CeCdPa2O8 (I-4m2); DFT (r2SCAN); 5d-projected electron count per Ce site in the occupied bands: 1.3; occupied Ce 5d band center relative to the valence band maximum: -2.98 eV; 4f-projected electron count per Ce site in the occupied bands: 0.9; occupied Ce 4f band center relative to the valence band maximum: -1.34 eV; 4d-projected electron count per Cd site in the occupied bands: 10; occupied Cd 4d band center relative to the valence band maximum: -6.27 eV
Cs3Rb2Cl3F2 (I4/mmm); r2SCAN+rVV10; 5p-projected electron count per Cs site in the occupied bands: 6.0; occupied Cs 5p band center relative to the valence band maximum: -6.00 eV; 4p-projected electron count per Rb site in the occupied bands: 6.0; occupied Rb 4p band center relative to the valence band maximum: -8.08 eV; 3p-projected electron count per Cl site in the occupied bands: 5.8; occupied Cl 3p band center relative to the valence band maximum: -0.32 eV
K2AgNbS4 (Fddd); r2SCAN+rVV10; 3p-projected electron count per K site in the occupied bands: 6.0; occupied K 3p band center relative to the valence band maximum: -13.22 eV; 4d-projected electron count per Ag site in the occupied bands: 9.8; occupied Ag 4d band center relative to the valence band maximum: -3.51 eV; 4d-projected electron count per Nb site in the occupied bands: 4.0; 3p-projected electron count per S site in the occupied bands: 4.7
Li4NiV3(PO4)4 (Pm); r2SCAN+U; 2p-projected electron count per O site in the occupied bands: 5.1; occupied O 2p band center relative to the valence band maximum: -5.95 eV